Be2(BO3)(OH)·H2O (space group P1) by r2SCAN+rVV10 -> ΔH_f -2.16 eV atom⁻¹
Ni3Sb (space group Pmmn) by r2SCAN meta-GGA -> ΔH_f -0.10 eV atom⁻¹; vs lab value: formation enthalpy -75.3 kJ/mol (δ)
AgHf (space group P4/nmm), no spin by r2SCAN meta-GGA -> B_0 109 GPa
Na3Sb3O8 (space group P-3) by r2SCAN meta-GGA -> calculated minimum direct band gap 1.80 eV
Mn2GdRaO5 (space group P4/mmm) by r2SCAN meta-GGA -> maximum local magnetic moment 6.90 Bohr magnetons, magnitude of the spin polarisation of the Fermi-level density of states 2 %
K3OsTa2O9 (space group P-3m1) by r2SCAN meta-GGA -> ΔH_f -2.44 eV atom⁻¹
Ga2TlF7 (space group I4/mmm) by r2SCAN meta-GGA -> calculated minimum direct band gap 3.54 eV
TiZnN2 (space group Pna2_1) by HSE06 hybrid DFT -> calculated bandgap energy 3.60 eV